Crystal  Symmetry  Case  Theory  Remark  Result  experiment
GaAl3P2As2  Cmm2  -  r²SCAN  -  lattice parameter a 7.880 Å; unit cell dimension b 7.880 Å; c-axis length 5.574 Å  -
ordered In0.2Al0.8P0.8As0.2(010) surface  #44  thickness t = 7.9 Å  r2SCAN+D4  -  computed min. direct gap 1.595 eV  -
Hf3Pd2In3(10-10) surface  #189  thickness t = 6.4 Å  AM05  -  work function Φ 3.76 eV  -
Zn3SSeTe(100) surface  #44  thickness t = 6.0 Å  PBEsol  -  E_vac − E_VBM 5.26 eV  -
Fe4CoAl2  R-3m  (0001) surface, 5.8 Å film  PBEsol  -  work function Φ 4.46 eV  -
ordered Sn0.5Ge0.25Si0.25  #40  -  SG4  doubtful: it includes the strain energy of another functional's geometry  formation energy 0.13 eV per atom  -
YPtAu2  #119  point defect V(Au)[0] (site 2 of 2), supercell size: 36 atoms  r²SCAN  -  average outward relaxation of the first-neighbor shell around the defect -0.036 Å; largest atomic shift in the host crystal 0.142 Å  -
TiRu5Si4  #123  point defect Bi(Si) (site 2 of 2), on 1 of 16 sublattice sites  r²SCAN  -  electronic density of states near the Fermi level (within about 0.4 eV) 0.270 states/eV per atom  -
Sc4SnC2Se(11-20) surface  #187  thickness t = 3.4 Å  PBEsol  -  E_surf 1.26 J/m2  -
Ti2Pt2InBi  I-42d  -  PBEsol  -  formation energy -0.62 eV per atom  -
Sr2Ca2SbBiO  #107  point defect As(Bi), on 1 of 5 sublattice sites  PET-OMat-S (machine-learned potential)  -  substitution energy -0.59 eV  -
SrSnF6  #149  -  PBEsol  -  V/N 17.2 Å³/atom  -
Zn2SiO4-V  -  -  r2SCAN+rVV10  doubtful: it includes the strain energy of another functional's geometry  formation energy -2.23 eV per atom  Zn2SiO4 (trigonal, R-3): formation enthalpy -1642 kJ/mol
Nb2WSi2  P4/mbm  (101) surface, 9.3 Å film  PBEsol  -  E_surf 2.67 J/m2  -
ZrTaSe2Te2  #12  -  r2SCAN+D3(BJ)  -  electronic density of states near the Fermi level (within about 0.4 eV) 0.384 states/eV per atom  -
Ga8P5As3  P3m1  neutral P-on-Ga antisite (site 3 of 8), 48-atom cell, from the pure elements  r2SCAN+rVV10  -  defect formation enthalpy ΔH_f 2.87 eV  -